First-principles data

rhombohedral LaAlO3 [R-3c], Hf on Al's site next to N on O's site by HSE06 => metastable triple donor level (3+/2+) above E_v 0.95 eV, metastable triple donor level (3+/2+) below E_c 4.51 eV, metastable double donor level (2+/+) above E_v 1.43 eV, metastable double donor level (2+/+) below E_c 4.03 eV, metastable donor level (+/0) above E_v 1.36 eV, metastable donor ionization energy (+/0) 4.11 eV